Calculated properties

We ran r²SCAN + T-matrix and Boltzmann transport on interstitial P in 3C-SiC in F-43m (charge +1, no free-carrier scattering, 1e20 defects/cm³) (remark: this method missed its lab check on dopants that give free carriers; the defect's scattering is probably a little low; may not be converged in the phonon mesh) and found that its suppression of the phonon thermal conductivity at 300 K is 63 % and its additional thermal resistivity at 300 K is 3.4 m K/kW.
We ran DFT-PBEsol on wurtzite-type ZnO containing In at 12.5% of cation sites and charge-balancing cation vacancies at 6.25% of cation sites (no applied stress, one quasirandom Zn<sub>39</sub>In<sub>6</sub>O<sub>48</sub> supercell, single-domain homogeneous reversal by way of the h-BN-type structure) (remark: not checked against measurements) and found that its ferroelectric switching barrier is 64.6 meV per formula unit, its total energy change on polarization reversal with the dopant configuration frozen is 7.4 meV per formula unit and its spontaneous polarisation along c, taken as half the switched charge is 68.0 μC cm⁻².
We ran rev-vdW-DF2 on AlH3(N(CH3)3) adsorbed on Al-terminated θ-CuAl2(001) precovered with 1.1 hfac per nm² (1.83 nm² cell, hfac: hexafluoroacetylacetonate) and found that its total net Bader charge summed over the adsorbate atoms is -0.55 e, its ΔWF on adsorption is -0.74 eV and its highest harmonic wavenumber of the adsorbate is 3054 1/cm.
We ran DFT-HSE06 on the O vacancy complexed with W substituting for Hf (V<sub>O</sub>–W<sub>Hf</sub>) in baddeleyite-type HfO<sub>2</sub> (charge -2, spin 1, on the O site with 3 Hf at a mean 2.08 Å, about C1 symmetry, nucleus: Hf with 6 O at 2.07 to 2.40 Å and 1 W at 2.77 Å, 2.77 Å from the atom with the most spin) (remark: hardly checked against measurements for such a metal; the ground state is unsure; the isotropic part lacks core polarization) and found that its smallest-magnitude principal value of the ¹⁷⁷Hf hyperfine tensor is -7.90 MHz, its ¹⁷⁷Hf principal hyperfine coupling constant (middle by magnitude) is -12.9 MHz and its ¹⁷⁷Hf A-tensor eigenvalue of largest magnitude is -16.7 MHz.
When the reaction SiH2CH3* + H* → SiH2* + CH4(g) (elimination from an adsorbed fragment; the group's CH3 leaves with the other site's H) at two neighbouring rebonded atoms at a step's foot (Si-SiH2CH3 and Si-H) on stepped silicon (001)-(2×1) surface, rebonded SB edge structure, all other surface sites capped by H (periodic surface cell, 4.73 nm²) is calculated with r²SCAN+rVV10, the R(C-H) in the transition-state geometry, new bond is 1.20 Å, the R(Si-C) in the transition-state geometry, bond broken is 2.18 Å, the R(Si-H) in the transition-state geometry, bond broken is 2.26 Å and the lower bound on the imaginary frequency of the transition state is 263 1/cm.
We ran DFT-r2SCAN on an O atom (bonded to 1 Ga and 3 Zn; 3.51 Å from the defect) at an O vacancy (charge +2; the missing O was bonded to 1 Ga and 3 Zn; nearest metals Zn at 2.3 Å, Zn at 2.8 Å, Zn at 3.3 Å, Zn at 3.3 Å and Zn at 3.6 Å) in amorphous Ga-Zn oxide (Ga:Zn = 1:2) (remark: not checked against measurements; a learned potential made the glass; includes a lasting rearrangement of the glass; without the cell's charged background, about 0.2 eV higher per unit of positive charge; with the core hole its sign may differ) and found that its O 1s binding energy shift in the initial-state approximation, relative to the O mean in the pristine film is 0.12 eV and its O 1s binding energy shift without final-state effects, relative to the same atom in the absence of the defect is 0.07 eV.
We ran DFT-HSE06 on Al+Mo co-substituted HfO<sub>2</sub> with the tetragonal P42/nmc structure (cation-site fractions: 6.25% Al, 3.12% Mo) (fully relaxed Hf<sub>29</sub>Al<sub>2</sub>MoO<sub>64</sub> supercell, one special quasi-random structure) (remark: not checked against measurements; the tetragonal cell is distorted, and is tetragonal only on average) and found that its shortest axis of the pseudocubic unit cell is 5.050 Å, its second-longest pseudocubic lattice parameter is 5.080 Å and its longest pseudocubic lattice parameter is 5.252 Å.
We ran HSE06 on r²SCAN geometries on a Ga atom (bonded to 5 O; to 4 O without the defect; 3.85 Å from the defect) at an O vacancy holding two H (charge 0; as two H on metals; the missing O was bonded to 2 Ga; nearest metals Ga at 1.7 Å, Ga at 1.9 Å, Ga at 2.6 Å, In at 3.4 Å and In at 3.5 Å) in In-Ga-O in the amorphous phase (In:Ga at. ratio 1:2) (remark: such values missed their lab check; a learned potential made the glass; includes a lasting rearrangement of the glass) and found that its ⁷¹Ga quadrupolar coupling constant C_Q is 16.8 MHz.
When a Ga atom (neighbours O at 1.87, 1.88, 1.90, 1.95 and 2.18 Å; nearest metal Ga at 2.91 Å; 6.79 Å from the defect) at an O vacancy (charge +1; the missing O was bonded to 4 Ga; nearest metals Ga at 1.8 Å, Ga at 2.0 Å, Ga at 2.2 Å, Ga at 2.4 Å and Ga at 3.0 Å) in amorphous Ga-Zn oxide (Ga:Zn = 5:1) is calculated with LAK on r²SCAN geometries (remark: a learned potential made the glass; this form is never the stable one in HSE06), the spin-up minus spin-down s-electron count in the atomic PAW sphere is 0.005 electrons, the p-orbital spin population in the atom's PAW sphere is 0.003 electrons and the local d spin magnetization in the PAW sphere is 0.001 electrons.
We ran HSE06-D3(BJ)//r²SCAN+rVV10 on the ligand transfer F* + SiCl2(CH3)2 → Cl* + SiFCl(CH3)2, which hands Cl to a top Al atom (originally bonded to 5 F) on α-AlF3(11-20) (1.39 nm² cell) (remark: not checked against measurements) and found that its adsorption energy of the unreacted molecule (negative = exothermic) is -1.09 eV, its energy of the separated products relative to the separated reactants is -0.19 eV, its energy change from the separated reactants to the products as adsorbed, desorption not included is -1.06 eV and its product desorption energy is 0.87 eV.
When the gas-phase protolysis TaHBr4 + H2 → TaH2Br3 + HBr is calculated with ωB97M-V//ωB97X-D3(BJ) (remark: this method missed its lab check on activation energies), the enthalpy of the singlet transition state relative to the separated reactants at 298 K is 125.2 kJ mol⁻¹.
When the band of the antisymmetric C-H stretch of CH3 bonded to Si (2 modes per cell) at the reacting site before the step Cl* + SiMe3* → SiMe3Cl (earlier: SiMe3Cl dissociates at its bond to Cl) on bare Mo(110) surface (supercell cross-section 1.1 nm²) is calculated with DFT-PBEsol, the d<sub>avg</sub> of the bonds involved in the stretching mode is 1.103 Å.
When an interstitial Cu atom complexed with N substituting for O (Cu<sub>i</sub>–N<sub>O</sub>) in α-Al<sub>2</sub>O<sub>3</sub> (charge 0, atom: Cu with 1 N at 1.92 Å, 5 O at 2.04 to 2.18 Å and 2 Al at 2.16 to 2.20 Å, part of the defect) is calculated with HSE06 ΔSCF on r²SCAN geometries (remark: such values missed their lab check, which had only other elements), the Cu 2p BE shift referenced to the copper-on-aluminum defect with charge -2 is 2.20 eV.
When the Pt(OH)F<sub>5</sub> + H<sub>2</sub>O → Pt(OH)<sub>2</sub>F<sub>4</sub> + HF TS (protolysis, gas phase) (triplet pathway, step 2 of 2) is calculated with ωB97X-D3(BJ), the Pt-F internuclear distance for the bond broken in going from reactants to products is 2.48 Å, the platinum-fluorine bond order from Mayer analysis for the bond that the reaction breaks is 0.19, the H-O internuclear distance for the bond broken in going from reactants to products is 3.39 Å, the hydrogen-oxygen bond order from Mayer analysis for the bond that the reaction breaks is 0.00, the d(Pt–O) for the bond formed by the reaction is 2.73 Å and the MBO of the Pt–O bond that forms in the reaction is 0.18.
We ran DFT-r2SCAN on Li substituting for Mg complexed with F substituting for O (Li<sub>Mg</sub>–F<sub>O</sub>) in MgO (charge 0, atom: Li with 5 O at 2.00 to 2.16 Å and 1 F at 2.34 Å, part of the defect) and found that its ground-state Bader charge of Li is 0.86 e.
We ran rev-vdW-DF2 on adsorbed SiH<sub>3</sub>Cl on the Si-terminated CoSi<sub>2</sub>(111) slab with a preadsorbed iPr-amd coverage of 1.3 nm⁻² (1.49 nm² cell, iPr-amd: N,N'-diisopropylacetamidinate) and found that its length of the longest Si-H bond within the adsorbed species is 1.49 Å and its r(Si–Cl) within the adsorbate is 2.10 Å.
We ran PBE0-D3(BJ)/SMD//B3LYP-D4 with 12 explicit outer waters on the [CuF(H<sub>2</sub>O)<sub>5</sub>]²⁺/[CuF(H<sub>2</sub>O)<sub>5</sub>]⁺ couple in aqueous solution (remark: the method's mean absolute error on like measurements is 0.19 V; a species often fell apart among outer waters) and found that its standard reduction potential vs. SHE is 2.64 V.
We ran DFT-r2SCAN on substitutional P on the Sc site at the Al<sub>3</sub>Sc(111)/Ru(0001) coincidence interface (interfacial solute density of one atom per 0.87 nm², 3:13 surface cells in coincidence at 16.1°, ruthenium layer strained by 2.7% and 2.7%) (remark: this method missed its lab check; an idealized interface, with no sites tried inside the Ru; the conductor would break within itself first) and found that its Rice-Wang change in work of separation per solute atom, solute on the Al<sub>3</sub>Sc fracture surface (negative if embrittling) is 0.82 eV and its shift in the work of separation per unit interface area due to segregation, for cleavage leaving the solute on Al<sub>3</sub>Sc is 0.15 J/m².
We ran RPBE on r²SCAN geometries on substitutional phosphorus on an tungsten site in a-W<sub>36</sub>Si<sub>14</sub>N<sub>50</sub> (mean across local environments, one per site) (remark: not checked against measurements; a learned potential made the glass; some hops don't start from their lowest state; only 2 sites gave a value; sites were chosen for an easy hop of the host's atom) and found that its E<sub>b</sub>(solute–V_W), neighbouring pair, positive for attraction is 0.69 eV and its vacancy-assisted diffusion activation energy measured from the W self-diffusion value (difference of migration barriers, less the binding to the vacancy) is -1.09 eV.
When Pt/Al(100), single adatom at a close-packed step is calculated with DFT-PBEsol, the relative energy of the lower-edge step site (terrace = 0) is -2.111 eV.
When gaseous NbF4(NHtBu) (name: (tert-butylamido)tetrafluoroniobium) is calculated with binary-encounter-Bethe (BEB) theory on G0W0 levels//ωB97X-D3(BJ) (remark: not checked against measurements), the electron-impact total ionization cross section (TICS) at 100 eV is 21.6 Å², the electron-impact total ionization cross section (TICS) at 200 eV is 18.4 Å², the electron-impact total ionization cross section (TICS) at 500 eV is 11.5 Å² and the electron-impact total ionization cross section (TICS) at 1000 eV is 7.11 Å².
We ran r²SCAN+rVV10//rev-vdW-DF2 on N<sub>2</sub>H<sub>4</sub>(ads) → NH<sub>2</sub>NH(ads) + H(ads) on Ru(0001) at a Cl precoverage of 5.9 nm⁻² (cell cross-section 1.02 nm^2) (remark: the same calculation in rev-vdW-DF2 missed its lab check on clean surfaces' barriers) and found that its forward activation barrier from the adsorbed reactant is 1.28 eV, its transition-state energy relative to the separately adsorbed products is 1.28 eV and its coverage-induced shift of the transition-state energy from its clean-surface value, both relative to the gas phase is 0.23 eV.
We ran transition-state theory on r²SCAN-D4//PBE0-D3(BJ) on the gas-phase reaction SnH3Ph → SnH2 + C6H6 (remark: not checked against measurements) and found that its log10 k∞ (s⁻¹) at 200 °C is -7.9, its log10 k∞ (s⁻¹) at 300 °C is -4.2 and its log10 k∞ (s⁻¹) at 400 °C is -1.5.
When Si substituting for B complexed with C substituting for B (Si<sub>B</sub>–C<sub>B</sub>) in BN in F-43m, #216 (lowest-energy configuration for each charge state) is calculated with DFT-r2SCAN (remark: the pair may not be bound; not checked against measurements), the lowest diagonal component of the elastic dipole tensor in its principal axes, for charge state +2 and a Fermi level at the valence band edge (positive if it swells the crystal) is 14.3 eV, the elastic dipole tensor, middle principal component, q = +2, E<sub>F</sub> at VBM, positive if the defect expands the lattice is 15.2 eV and the largest elastic dipole eigenvalue at charge +2, Fermi energy at the valence-band maximum (positive if the lattice expands) is 15.7 eV.
We ran DFT-r2SCAN on an O atom (bonded to 3 In and 1 Zn; 3.81 Å from the defect) at an O vacancy with one H 3.5 Å away (charge -1; as H on metal; the missing O was bonded to 1 Ga and 3 Zn; the metals nearest to the vacant site are Zn at 1.5 Å, Ga at 1.7 Å, Zn at 2.0 Å, In at 3.3 Å and Ga at 3.5 Å) in amorphous multicomponent oxide with In, Ga and Zn cations in a mole ratio of 3:2:1 (remark: such values missed their lab check; a learned potential made the glass; metals trap two of the electrons, and in HSE06 such forms are almost never as stable as charge +1) and found that its C_Q(¹⁷O) is 3.44 MHz and its EFG tensor asymmetry is 0.84.
When a shorted capacitor of monoclinic (P21/c) ZrO<sub>2</sub> (001) between Ta-ended TaN(111) electrodes (8 cation planes thick, clamped to the polar phase's lattice, twofold axis a along the polar phase's long axis, rock-salt TaN strained to fit the film, abrupt single-domain model) is calculated with RPBE on r²SCAN+rVV10 geometries (remark: the same calculation in HSE06 missed its lab check; a band edge may be pinned at the Fermi level), the Φ<sub>Bn</sub> averaged over both interfaces is 0.27 eV and the two-interface average hole barrier Φ<sub>h</sub> is 3.50 eV.
We ran r²SCAN + one-dimensional multiphonon theory with HSE06 coupling on Ge on Si's site next to interstitial Na in α-quartz SiO2 in P3221 (net spin 1 μB at charge 0 and 0 μB at charge -1, in a metastable form at charge -1) (remark: one charge is never the lowest (negative U); other routes probably dominate; such values missed their lab check badly, and real capture can be far faster) and found that its hole capture cross section by direct multiphonon emission at 300 K for the defect in charge state -1 is 8.7e-24 cm².
We ran ωB97M-V//ωB97X-D3(BJ) on the reactant complex of the gas-phase protolysis Ti(CH3O)F3 + CH3OH → Ti(CH3O)2F2 + HF (singlet) (remark: not checked against measurements) and found that its relative enthalpy at 298 K (vs. separated reactants) is -51.2 kJ mol⁻¹.
When one Sr atom on suspended single-layer 1H-NbS<sub>2</sub> with two vertically aligned S vacancies, one per face is calculated with rev-vdW-DF2 (remark: the same calculation in r2SCAN+rVV10 missed its lab check), the penetration transition-state energy vs. free atom is -1.15 eV, the energy relative to bulk Sr at the transition state for passing through is 0.43 eV and the energy of the penetration transition state referenced to the adatom on the pristine sheet is 3.96 eV.
When the reaction of VCl<sub>4</sub> with N<sub>2</sub>H<sub>4</sub> to form V(NH<sub>2</sub>NH)Cl<sub>3</sub> and HCl in the gas phase is calculated with r²SCAN-D4//ωB97X-D3(BJ) (remark: the same calculation in ωB97M-V missed its lab check on transition metals' reaction enthalpies), the reaction enthalpy ΔH<sub>r</sub> (298 K) is -23.6 kJ mol⁻¹.
When an In atom (bonded to 4 O; 3.85 Å from the defect) at an O vacancy with one H 2.6 Å away (charge -1; as H on metal; the missing O was bonded to 3 In; the metals nearest to the vacant site are In at 1.7 Å, In at 1.8 Å, In at 2.3 Å, In at 3.1 Å and Ga at 3.4 Å) in amorphous In-Ga-Zn oxide (In:Ga:Zn = 2:1:1) is calculated with HSE06 on r²SCAN geometries (remark: such values missed their lab check, which had only other elements; a learned potential made the glass; it may ionize in a larger cell; metals trap two of the electrons, and in HSE06 such forms are almost never as stable as charge +1), the C_Q (e²qQ/h) of ¹¹⁵In is 152 MHz.
When the reaction AsH2C(CH3)3(g) → AsHC(CH3)3* + H* (dissociative adsorption) at the two atoms of one dimer (bare As and bare As) on clean GaAs(001) β2(2×4) (for a top dimer in a 2.55 nm² periodic cell) is calculated with r²SCAN+rVV10, the TS distance between the two As atoms that become bonded is 3.06 Å, the R(H-As) in the transition-state geometry, new bond is 1.53 Å, the R(As-H) in the transition-state geometry, bond broken is 2.53 Å and the lower bound on the imaginary frequency of the transition state is 446 1/cm.